According to PW91, BaPbAsI [Pmm2] (remark: doubtful: it includes the strain energy of another functional's geometry) has a formation energy from the elements of -0.75 eV per atom.

At the MACE-MPA-0+D3(BJ) (machine-learned potential) level, CuSr2O2Br [R-3m, rhombohedral] shows a formation energy from the elements of -2.27 eV per atom.

According to PET-OMat-S (machine-learned potential), Nb2AsP [Imm2] has a formation energy from the elements of -0.82 eV per atom.

According to PBE, WMoN2 [P63/mmc] (remark: doubtful: it includes the strain energy of another functional's geometry) has a formation energy from the elements of -0.35 eV per atom.

In the lab, PdCl2 (phase not stated) shows a formation enthalpy of -41 kcal/mol (298 K). According to rev-vdW-DF2, PdCl2 [C2/c, monoclinic] has a formation energy from the elements of -0.57 eV per atom.

At the PBEsol level, FeCr [Pm-3m, cubic] (periodic 1/1 multilayer) shows a formation energy from the elements of 0.17 eV per atom.

At the PBEsol level, PtNi2Cu [P3m1] shows a formation energy from the elements of 0.04 eV per atom.

At the r2SCAN level, PtKCsC2 [P2/m, monoclinic] (periodic 1/1 multilayer) shows a formation energy from the elements of -0.20 eV per atom.

According to PET-MAD-S 1.6 (machine-learned potential), SnIn5Ag2 [P4mm, tetragonal] has a formation energy from the elements of 0.02 eV per atom.

As measured, OsP2 (Pnnm) has a formation enthalpy of -0.455 eV/atom (298 K). According to PBEsol, marcasite-type OsP2 has a formation energy from the elements of -0.59 eV per atom.

According to PBEsol, LaLu2AlO6 [R3] has a formation energy from the elements of -3.33 eV per atom.

At the MACE-MPA-0 (machine-learned potential) level, NaKH2O2 [Pm, monoclinic] shows a formation energy from the elements of -1.42 eV per atom.

According to PBEsol, PbSnTa2S4 [P-3m1, trigonal] (periodic 1/1 multilayer) has a formation energy from the elements of -0.95 eV per atom.

According to PET-OMat-S (machine-learned potential), Au2PtPd [P-6m2, hexagonal] (periodic 3/3 multilayer) has a formation energy from the elements of -0.01 eV per atom.

At the revPBE+D3(BJ) level, Ga2Sr [I4_1/amd, tetragonal] (remark: doubtful: it includes the strain energy of another functional's geometry) shows a formation energy from the elements of -0.47 eV per atom.

According to SevenNet-l3i5 (machine-learned potential), Co2Cu2AlGaAs2 [Pm] (1 + 1 superlattice) (remark: doubtful: it relaxed to a cell whose proportions differ from the given one's by over 8%) has a formation energy from the elements of -0.17 eV per atom.